DFT results

amorphous phase of In-Ga-Zn-O with 3:1:2 cation stoichiometry, O atom (bonded to 3 In and 1 Zn; 3.68 Å from the defect) (the higher in coupling of 2 such) at interstitial H (charge -1; as a hydroxyl; nearest metals Zn at 2.3 Å, In at 2.4 Å, In at 2.7 Å, In at 2.8 Å and In at 3.0 Å) by HSE06 on r²SCAN geometries (remark: such values missed their lab check; a learned potential made the glass; metals trap two of the electrons, and in HSE06 such forms are almost never as stable as charge +1; includes a lasting rearrangement of the glass) -> nuclear quadrupole coupling constant C_Q of ¹⁷O 4.19 MHz
SiCl$_2$ adsorbate on TiN(111) capped with a saturated NH layer in place of the next N layer, molecularly adsorbed at 1.08 per nm² by r²SCAN+rVV10 (remark: an idealized termination) -> surface preparation energy (distortion to the adsorption geometry) 3.22 eV, E$_{def}$(adsorbate) 0.46 eV, adsorbate-surface interaction energy relative to the deformed fragments -6.19 eV, E$_c$^nl contribution to E$_{ads}$ -0.39 eV, change in zero-point energy upon adsorption 0.08 eV, largest harmonic wavenumber of the adsorbed species 736 cm⁻¹